Simulation summary

* pristine NiSi(010) in the Pnma setting with b as the smallest lattice parameter, surface Ni atom (bonded to H and 5 Si, and to Si of the adsorbate; 0.2 Å above the adsorbate-free surface's top heavy atom) beside intact adsorbed SiH3(NEt2), surface coverage 0.89 nm⁻²: PBEsol ΔSCF on r2SCAN+rVV10 geometries (remark: its lab check passed, but had no case like this; the thin slab distorts; the surface is metastable, as it has a lower form) Ni 2p3/2 CLS relative to the substrate component -0.39 eV
* MgZnO₂, Pmc2₁ phase, with 6.25% of Zn replaced by Ge (1.3 × 10^21 cm^-3), ordered alloy, neutral dopant supercell, cell not relaxed after doping (undoped r2SCAN lattice), m site, no spin-orbit: TASK on r2SCAN geometries (remark: not checked against measurements; another form is close in energy, and other methods may prefer it) theoretical ⟨EIB⟩ − EV of the lowest gap impurity band 0.23 eV, theoretical low-energy edge of the first impurity band in the forbidden gap, referenced to the valence band edge 0.13 eV, theoretical top of the lowest impurity-derived gap band above Ev 0.29 eV, percent occupancy of the lowest impurity band in the forbidden gap 100 %, Ge weight of the lowest impurity band in the band gap 8 %, Ge-neighbor share of the lowest in-gap impurity band 21 %
* amorphous oxide with a metal composition of In:Ga:Zn = 10:1:1, O atom (neighbours Ga at 1.85 Å (which has 4 O), Zn at 2.07 Å (5 O), In at 2.12 Å (4 O); 3.01 Å from the defect) at an O vacancy (charge 0; the missing O was bonded to 3 In and 1 Ga; nearest metals Ga at 1.7 Å, In at 1.9 Å, In at 2.4 Å, In at 2.9 Å and In at 3.5 Å), 1 eV line broadening, absolute energy scale set by the measured peak of ZnO: r2SCAN with half a core hole (remark: such values missed their lab check; a learned potential made the glass) O K-edge absorption threshold (taken at a cross-section of 0.25 Mb) 531.20 eV, intensity-weighted mean energy of the O K-edge absorption (528–548 eV) 538.65 eV, position of the 1st of 3 absorption peaks at the O K edge 534.9 eV, photon energy of O K-edge absorption peak 2 of 3 537.0 eV, oxygen K-edge NEXAFS peak position (3rd peak out of 3) 544.6 eV
* splitting of surface-bound SiH₂I₂ into adsorbed SiHI₂ and one hydrogen adatom on the silicon-terminated (112) face of tetragonal WSi₂ precovered with 6.4 bromine atoms per square nanometer, surface cell area 1.24 nm²: RPBE//rev-vdW-DF2 (remark: the layer has a lower arrangement that the search missed; the surface itself rearranges; the layer rearranges into a higher form than its reference, and a lower one may exist; it binds differently on the clean surface) coverage-induced shift of the transition-state energy from its clean-surface value, both relative to the gas phase 2.66 eV
* a single W adatom at an A step (with a square microfacet) of Cu(111): RPBE (remark: the same calculation in r2SCAN+rVV10 missed its lab check on barriers; the adatom is metastable, as it's lower once it enters or rearranges the surface) activation energy for adatom hopping on the upper terrace 0.073 eV, ledge diffusion barrier, hopping at the foot of the step 0.388 eV, step-down diffusion barrier via the hopping mechanism, relative to the upper-edge site 0.724 eV, ES barrier for descent by hopping, E_saddle(step) − E_saddle(terrace) 0.613 eV, activation energy for step descent via the exchange mechanism, starting at the upper edge 0.030 eV, Schwoebel barrier for exchange at the step edge (descent saddle less terrace saddle) -0.081 eV
* bare (0001) surface of α-Al₂O₃, ordered monolayer of the carboxylic acid C5H10O2 (R-COOH → RCOO* + H*, R = butyl, H* on a surface anion), grafting density 3.41 molecules/nm², 2 per simulation cell: rev-vdW-DF2 (remark: this kind of calculation missed its lab check; such changes were mostly too negative) change in work function after coating, taken as the vacuum-level step with band bending neglected -0.70 eV
* Ni substituting for Ru at the coincidence interface of RuAl(110) with N-terminated TiN(111), substituting for Ru 0.8 Å from the interface plane, one solute atom per 1.64 nm², matched at 13:21 surface cells, rotated by 11.3°, TiN strained by 1.7% and -1.2%: DFT-r2SCAN (remark: not checked against measurements; an idealized interface, with no sites tried inside the TiN) solute segregation energy, referenced to a substitutional site in bulk RuAl (negative values favour segregation) -0.15 eV
* Ba- and W-codoped o-HfO₂ (Pca2₁), Ba at 3.12% and W at 3.12% of the cation sublattice, fully relaxed (zero stress), one Hf₃₀BaWO₆₄ SQS realization, single ferroelectric domain, Voigt axes 1 ∥ long lattice vector and 3 ∥ P counted from fluorite: DFT (LDA) (remark: not checked against measurements) stiffness coefficient C44 91 GPa, stiffness coefficient C55 92 GPa, stiffness coefficient C66 130 GPa
* O interstitial near the Al₂O₃/4H-SiC(0001) interface, C-face 4H-SiC(0001̄)/Al₂O₃ interface 2, 5.0 Å on the 4H-SiC side, 1 C + 2 Si coordination for charge +2, 3 Si coordination for charge -2: DFT-HSE06 (remark: one site in one model; involves a charge that breaks a bond of the interface's own; this method missed its lab check; includes rebonding) optical transition level for charge -1 → -2 above EV of 4H-SiC 2.52 eV, optical transition level for charge -2 → -1 above EV of 4H-SiC 0.68 eV, ionic relaxation energy in charge state -1 after a vertical transition from charge state -2 2.29 eV, ΔQ (-1/-2) 17.8 amu^½ Å
* amorphous In-Ga oxide (In:Ga = 2:1), O atom (bonded to 3 In; 2.76 Å from the defect) at interstitial H (charge -1; as a hydroxyl; nearest metals Ga at 2.5 Å, In at 2.7 Å, In at 2.8 Å, In at 3.0 Å and In at 3.1 Å): DFT-r2SCAN (remark: not checked against measurements; a learned potential made the glass; it may ionize in a larger cell; metals trap two of the electrons, and in HSE06 such forms are almost never as stable as charge +1; includes a lasting rearrangement of the glass; without the cell's charged background, about 0.2 eV higher per unit of positive charge; with the core hole its sign may differ) O 1s BE shift (initial state only) vs. mean O BE of the defect-free film -0.47 eV, initial-state oxygen 1s core-electron binding energy minus that of the same atom without the defect -0.35 eV
* Pr-doped tetragonal (P42/nmc) HfO₂ with Pr on 18.8% of cation sites and compensating vacancies on 4.69% of O sites, σ = 0, single SQS configuration, Hf₂₆Pr₆O₆₁: r2SCAN+rVV10 (remark: the tetragonal cell is distorted, and is tetragonal only on average; nearer to cubic than to tetragonal) effective coordination number around Pr 7.4, average bond length of Pr 2.418 Å, effective coordination number around Hf 6.5, average bond length of Hf 2.132 Å, effective coordination number around O 3.3, average bond length of O 2.158 Å
* β-Si₃N₄(0001) surface terminated with 6.0 NH₂ and 6.0 NH per nm², band of the bend of NH bonded to two Si (the lower in wavenumber of 2 such; one mode per cell) at the reacting site after the step N-H* + MoF6 → N-MoF5* + HF, cell area 1.5 nm²: DFT-PBEsol (remark: not checked against measurements; other bonds also changed, which the equation doesn't show; the product may have lower forms) IR intensity per cell with the field normal to the surface 0.1 km/mol
* zinc-blende GeSi (F-43m), Ta on Si's site: r2SCAN with HSE06 band edges ZPL position for hole capture by a center of charge -1 0.67 eV, reorganization energy for hole capture by the q = -1 defect 0.08 eV, free-to-bound emission linewidth at room temperature (hole capture in charge state -1) 0.15 eV
* short-circuited capacitor of tetragonal P4mm PbZr₀.₅Ti₀.₅O₃(001) with TiC(001) electrodes, 17 cation planes thick, ending in (Zr,Ti)O2, ordered alloy, rock-salt TiC strained to fit the film, abrupt single-domain model, at the interface that the polarization points away from: r2SCAN+rVV10 (remark: not checked against measurements; the electrode is strained by up to 7.7%) number of contacts from film Zr to electrode Ti, normalized by interface area 12.6 per nm², closest Zr(film)···Ti(electrode) contact 3.11 Å, mean separation of film Zr and electrode Ti atoms in contact across the interface 3.11 Å
* layered hexagonal BeO doped with 16.7 cat% Zn, held flat, σ = 0, single SQS configuration, Be₄₀Zn₈O₄₈: DFT (LDA) (remark: not checked against measurements) a-axis length 2.783 Å, c lattice parameter 4.819 Å
* orthorhombic HfO₂ (Pca2₁), Sc-on-Hf substitution paired with a Ta-on-Hf substitution (Sc_Hf–Ta_Hf), charge -1, spin 1/2, about C1 symmetry, nucleus: Sc with 7 O at 2.12 to 2.34 Å, part of the defect, 3.67 Å from the atom with the most spin: DD-PBE0 on HSE06 geometries (remark: not checked against measurements; the electron may be partly the host's own) eQV_zz/h at the ⁴⁵Sc nucleus 10.9 MHz
* clean Ir(111) single-crystal surface, ordered monolayer of the phosphonic acid C11H25O4P (R-PO(OH)2 → RPO3H* + ½ H2, R = 11-hydroxyundecyl), grafting density 5.24 molecules/nm², 1 per simulation cell: rev-vdW-DF2 (remark: this kind of calculation missed its lab check) monolayer thickness d between the uppermost atoms of the uncoated substrate and of the molecules, neglecting H 16.4 Å
* cyclo[CH₂CHCHCHCHCH] on Ru(101̄5) at a preadsorbed O coverage of 11.8 nm⁻², surface cell area 1.35 nm²: rev-vdW-DF2 (remark: an adsorbed state may be short-lived; the search may have missed a lower arrangement of the layer) shortest C–Ru bond length between adsorbate and surface 2.51 Å, longest C-C bond length in the adsorbate 1.50 Å
* non-polar orthorhombic (Pbcn) Hf0.5Zr0.5O2 with Al on 6.25% of the cation sites and H on 3.12% of the anion sites, stress-free, one quasi-random Hf15Zr15Al2O62H2 cell: r2SCAN+rVV10 (remark: not checked against measurements) minimum pseudocubic lattice parameter 4.942 Å, intermediate pseudocubic lattice constant 5.163 Å, longest pseudocubic lattice parameter 5.629 Å
* bare W(110), C atom (in CH2; bonded to 2 H, and to 3 W of the surface) of the adsorbed product of the step Me* → CH2* + H* (earlier: Me is adsorbed alone), coverage 0.88 per nm²: PBEsol ΔSCF on r2SCAN+rVV10 geometries (remark: not checked against measurements; the product may have lower forms) C 1s BE shift from C with 4 bonded H neighbors in CH₄ vapor (WF of the adsorbate-free surface added) -2.16 eV
* (100) surface of silicon, initially bare with p(2×2) buckled dimers, after addition of 13.5 fluorine atoms per square nanometer, one impact of a neutral 25 eV H atom, normally incident, aimed 0.72 Å from F at height 1.0 Å and 1.81 Å from Si at depth 0.2 Å, substrate temperature 0 K, depths relative to the highest substrate atom, negative above it: r2SCAN molecular dynamics (remark: one trajectory, not a mean) kinetic energy of the projectile at t = 44.7 fs 20.89 eV
* lone Pt ad-atom on V(110): transition-state theory on RPBE with PBEsol's prefactor (remark: the same calculation in r2SCAN+rVV10 missed its lab check on barriers; the slab's magnetism may be an artefact) k_hop per path along the easiest direction (T = 25 °C) 64000 s⁻¹, k_hop per path along the easiest direction (T = 100 °C) 1.9e+06 s⁻¹, k_hop per path along the easiest direction (T = 250 °C) 9e+07 s⁻¹, k_hop per path along the easiest direction (T = 400 °C) 7.6e+08 s⁻¹
* first-order saddle point along the gas-phase silylation pathway from NiCl₂ + SiH₂Cl₂ to Ni(SiHCl₂)Cl + HCl, reaction path with spin multiplicity 1: ωB97X-V r(Ni–Cl) for the bond being broken 2.09 Å, bond order (Mayer) of the Ni–Cl bond undergoing cleavage 0.85, r(H–Si) for the bond being broken 2.50 Å, bond order (Mayer) of the H–Si bond undergoing cleavage 0.07, r_Ni–Si (forming bond) 2.26 Å, Ni–Si Mayer bond order (forming bond) 0.70
* hexagonal Ti₅Si₃ (P6₃/mcm), vacancy-assisted Rh migration, on the Ti sublattice, in a pair with one Ti vacancy: optB86b-vdW on r2SCAN geometries (remark: the same calculation in r2SCAN missed its lab check) activation energy of diffusion at a fixed vacancy concentration 2.44 eV
* cubic diamond (C), substitutional Al paired with substitutional Mg (Al_C–Mg_C), charge +1, spin 1, about C3v symmetry, nucleus: C with 4 C at 1.53 to 1.54 Å, 2.39 Å from the atom with the most spin, mean of 6 alike: r2SCAN on HSE06 geometries (remark: in a test radical the isotropic part was over 25% off the all-electron value) isotropic ¹³C hyperfine coupling constant 12.2 MHz, ¹³C anisotropic hyperfine parameter b (A∥ = a + 2b) 2.46 MHz
* cubic Ga₃AlP₄ (P4̄3m), In-on-Ga substitution (In_Ga), atomically ordered alloy: DD-RSH-CAM stable dopant charge state q (the only one) 0.00 e
* F-terminated m-HfO₂(1̄11) (18.3 F nm⁻²), reaction Hf* + 4 F* + 3 CF3COOH(g) → Hf vacancy + HfF(CF3COO)3(g) + 3 HF(g) at a top Hf atom (originally bonded to 6 F; already out on the surface, 6.3 Å from its lattice site), rebuilt surface geometry, in-plane cell area 1.31 nm²: rev-vdW-DF2//r2SCAN+rVV10 (remark: r2SCAN+rVV10 missed its lab check on which materials etch; the surface has many rebuilt forms, and lower ones may exist; the surface is metastable, as it has a lower form) net reaction energy per atom removed 2.68 eV
* Cl_O in amorphous Ga-Zn oxide (Ga:Zn = 1:2), site-averaged: r2SCAN + transition-state theory (remark: a learned potential made the glass; not checked against measurements; a lower hop is often missed; one hop doesn't show how mobile it is) log₁₀(k/s⁻¹) for the lowest-barrier Cl hop to another site, q = +1, 100 °C -10.3, log₁₀(k/s⁻¹) for the lowest-barrier Cl hop to another site, q = +1, 250 °C -3.5, log₁₀(k/s⁻¹) for the lowest-barrier Cl hop to another site, q = +1, 400 °C 0.3
* amorphous oxide with a metal composition of In:Ga:Zn = 4:1:1, O atom (bonded to 3 In and 1 Ga; 3.97 Å from the defect) at an O vacancy (charge +2; the missing O was bonded to 4 In; nearest metals In at 2.0 Å, In at 2.3 Å, In at 2.5 Å, In at 2.6 Å and In at 3.1 Å): DFT-r2SCAN (remark: such values missed their lab check; a learned potential made the glass; includes a lasting rearrangement of the glass) ¹⁷O NMR quadrupolar coupling parameter C_Q 3.99 MHz, ηQ 0.41
* reaction Rh(cyclo[CH2CHCHCHCHCH])(EtCp)* → Rh(EtCp)* + cyclo[CH2CHCHCHCHCH]* on Rh(100): harmonic transition-state theory on r2SCAN+rVV10//rev-vdW-DF2 (remark: the same calculation in rev-vdW-DF2 missed its lab check on barriers; the barrier may be far too high, as the path may not begin at the reactant's lowest pose) log10 of the reverse rate constant in s⁻¹ at 300 °C, per site at unit coverages 7.3
* reaction SiHCl₃* → SiCl₃* + H* on Si-terminated NbSi₂(101̄2) precovered with 7.8 CH₃ per nm², surface cell area 1.53 nm²: RPBE//rev-vdW-DF2 (remark: the surface itself rearranges; the layer rearranges into a higher form than its reference, and a lower one may exist; may include a further rebuilding of the surface; the saddle is mainly another motion than the bond's breaking; the reactant is unbound in this method, so this means little) activation energy (Ea) relative to the adsorbed reactant state 1.96 eV
* HfSiO4 (I41/amd), Al on Si's site next to a vacancy of O, charge 0, Cs symmetry, local vibrational mode: the 2nd highest of 2, mainly a stretch of O-Al, in a phonon gap: PBEsol at r2SCAN's lattice (remark: its lab check passed, but had no case like this) harmonic wavenumber 804 cm^-1